Computed values

At the r²SCAN level, the (104) surface of Sc5Pd3 (space group P4/mmm) shows a workfunction of 3.65 eV.

According to r²SCAN, a (112)-oriented Ti5Al2 surface (space group C2/m) has a workfunction of 4.34 eV.

According to r²SCAN+D4, a (001)-oriented NbTeSe surface (space group P21/m) has a workfunction of 5.37 eV.

According to r²SCAN, a (310)-oriented Nb3Be2B4 surface (space group C2/m) has a workfunction of 4.47 eV.

According to r²SCAN, the (11-26) surface of Ac3Rh2 (space group R-3c) has a workfunction of 2.73 eV.

According to r²SCAN, a (201)-oriented Pd8Ge2As surface (space group C2/m) has a workfunction of 4.55 eV.

At the r²SCAN level, a (210)-oriented TaSn surface (space group P213) shows a workfunction of 4.43 eV.

According to r²SCAN, a (151)-oriented TiNbOs surface (space group Cmcm) has a workfunction of 4.16 eV.

At the r²SCAN level, a (011)-oriented Pr3Cu4Si4 surface (space group Immm) shows a workfunction of 3.35 eV.

At the r²SCAN level, a (110)-oriented NiRhGe2 surface (space group Pmc21) (non-spin-polarized) shows a workfunction of 4.55 eV.

At the r²SCAN level, a (0001)-oriented Nb5Sn surface (space group P-3m1) shows a workfunction of 4.48 eV.

At the r²SCAN level, a (100)-oriented Ta4GaB surface (space group P4/mcc) shows a workfunction of 4.44 eV.

At the r²SCAN level, a (211)-oriented MgCuZn surface (space group Imma) shows a workfunction of 4.14 eV.

At the r²SCAN level, a (001)-oriented Ni4Ge3Si surface (space group P21/m) (non-spin-polarized) shows a workfunction of 4.54 eV.

According to r²SCAN, a (311)-oriented Pd2ZrGa surface (space group Fm-3m) has a workfunction of 4.16 eV.

At the r²SCAN level, a (221)-oriented Heusler MgNi2In surface (non-spin-polarized) shows a workfunction of 4.01 eV.

According to r²SCAN, a (10-13)-oriented TiNbN2 surface (space group P63/mmc) has a workfunction of 3.30 eV.

According to RPBE, a (001)-oriented BiGa2Te3 surface (space group Immm) has a workfunction of 4.55 eV.

At the r²SCAN level, the (312) surface of Ni5Si2 (space group P4/mmm) (no spin) shows a workfunction of 4.73 eV.

At the r²SCAN level, a (10-11)-oriented Y3Cu2Al7 surface (space group R-3m) shows a workfunction of 3.28 eV.

According to r²SCAN, a (10-17)-oriented Sc4TeS2 surface (space group R-3m) has a workfunction of 3.13 eV.

According to GGA-PBEsol, a (110)-oriented β-Ta3Ge surface has a workfunction of 3.85 eV.

According to GGA-PBEsol, a (10-10)-oriented V3GaC2 surface (space group P63/mmc) has a workfunction of 4.29 eV.

According to r²SCAN, the (103) surface of CaPt2Ge2 (space group P4/nmm) has a workfunction of 4.10 eV.